Crystal; Space group; Functional; Result
Rh2AgSn2; P4/mbm; r²SCAN; "average volume of rhodium atoms by Bader partitioning 17.8 Å³; average volume of silver atoms by Bader partitioning 18.6 Å³; average volume of tin atoms by Bader partitioning 17.0 Å³"
Cs₃YAc₂Se₆; C2/m; r²SCAN+rVV10; "average volume of cesium atoms by Bader partitioning 39.4 Å³; average volume of yttrium atoms by Bader partitioning 15.9 Å³; average volume of actinium atoms by Bader partitioning 26.2 Å³; average volume of selenium atoms by Bader partitioning 41.1 Å³"
Nd₃CuSiS₇; P6₃; r²SCAN; "average volume of neodymium atoms by Bader partitioning 18.8 Å³; average volume of copper atoms by Bader partitioning 13.0 Å³; average volume of silicon atoms by Bader partitioning 5.4 Å³; average volume of sulfur atoms by Bader partitioning 26.5 Å³"
YScIrO₆; P-31c; r²SCAN; "mean Bader charge on yttrium atoms 2.33 e; mean Bader charge on scandium atoms 2.11 e; mean Bader charge on iridium atoms 2.30 e; mean Bader charge on oxygen atoms -1.12 e"